Calculated properties

derived from Boltzmann transport at a constant relaxation time (r2SCAN's bands fitted to HSE06's, with spin-orbit coupling), and from Boltzmann transport with scattering in proportion to the density of states (r2SCAN's bands fitted to HSE06's, with spin-orbit coupling) gives Ra3PbO in P63/mmc (temperature: 300, bands: hse06) an undoped Seebeck coefficient at 300 K on which both scattering models agree of 0.0 uV/K.
derived from Boltzmann transport at a constant relaxation time (r2SCAN's bands fitted to HSE06's, with spin-orbit coupling), and from Boltzmann transport with scattering in proportion to the density of states (r2SCAN's bands fitted to HSE06's, with spin-orbit coupling) gives AgInTe₂ in R3m (temperature: 300, bands: hse06) an undoped Seebeck coefficient at 300 K on which both scattering models agree of -6 uV/K.
derived from Boltzmann transport at a constant relaxation time (r2SCAN's bands fitted to HSE06's, with spin-orbit coupling), and from Boltzmann transport with scattering in proportion to the density of states (r2SCAN's bands fitted to HSE06's, with spin-orbit coupling) gives MoS₂SeTeZr in P3̄m1 (temperature: 300, bands: hse06) an undoped Seebeck coefficient at 300 K on which both scattering models agree of -12 uV/K.